Calculated properties

| compound | space group | case | method | remark | result |
|---|---|---|---|---|---|
| 2H-molybdenum ditelluride | P63/mmc, no. 194 | In substitutional on Mo (In_Mo), using elemental reference phases for the atomic chemical potentials | rev-vdW-DF2 with HSE06 band edges | not checked against measurements | formation energy with Fermi level in mid gap 3.03 eV; most stable charge with Fermi level in mid gap -1 e |
| rhombohedral BTO | - | interstitial B atom (B_i), using elemental reference phases for the atomic chemical potentials | r2SCAN with HSE06 band edges | a lower state may be missing; not checked against measurements | formation energy with Fermi level in mid gap -1.66 eV; most stable charge with Fermi level in mid gap 3 e |
| sinoite (disilicon dinitride oxide) | - | As substitutional on N (As_N), using elemental reference phases for the atomic chemical potentials | r2SCAN with HSE06 band edges | not converged with the cell's size; not checked against measurements | formation energy with Fermi level in mid gap 5.11 eV; most stable charge with Fermi level in mid gap 0.00 e |
| 4H-silicon carbide | - | Zr substitutional on C (Zr_C), substitutional 2a site bonded to 4 Si, mean bond length at the site 1.89 Å, atoms exchanged with the pure elemental phases | HSE06 hybrid DFT | a hybrid suits this metal reservoir poorly; not checked against measurements | formation energy with Fermi level in mid gap 8.50 eV; most stable charge with Fermi level in mid gap 2 e; formation energy with Fermi level at valence band top (charge +4) 4.32 eV; formation energy with Fermi level at valence band top (charge +3) 4.52 eV; formation energy with Fermi level at valence band top (charge +2) 5.36 eV; formation energy with Fermi level at valence band top (charge +1) 7.00 eV |
| rhombohedral molybdenum disulphide | - | Ti substitutional on Mo (Ti_Mo), using elemental reference phases for the atomic chemical potentials | HSE06 hybrid DFT | a hybrid suits this metal reservoir poorly; not checked against measurements | formation energy with Fermi level in mid gap -1.05 eV; most stable charge with Fermi level in mid gap -2 e; formation energy with Fermi level at valence band top (charge -1) -0.31 eV; formation energy with Fermi level at valence band top (charge -2) 0.28 eV |
| HfSiO4 | I41/amd | H on O's site, with the pure elements as reservoirs | rev-vdW-DF2 with HSE06 band edges | not checked against measurements | formation energy with Fermi level in mid gap 4.95 eV; most stable charge with Fermi level in mid gap 1 e |
| GeSi3 | P-4m2 | Mo on Si's site, an ordered alloy, on the 1c site with 4 Si neighbours at a mean 2.36 Å, with the pure elements as reservoirs | r2SCAN with HSE06 band edges | not checked against measurements | formation energy with Fermi level in mid gap 2.75 eV; most stable charge with Fermi level in mid gap 0.00 e |
| ceria (CeO2) | Fm-3m | Mg on Ce's site, with the pure elements as reservoirs | rev-vdW-DF2 with HSE06 band edges | not checked against measurements | formation energy with Fermi level in mid gap 6.36 eV; most stable charge with Fermi level in mid gap -2 e |